Calculated properties

Ag2HgO2 [P43212], gap: HSE06, wavelength: 1550, thickness: 500 by r²SCAN with independent particles and HSE06's gap, at 1550 nm -> refractive index at 1550 nm (for photon energies below the direct gap) 2.59, birefringence at 1550 nm (if below the direct band gap) 0.183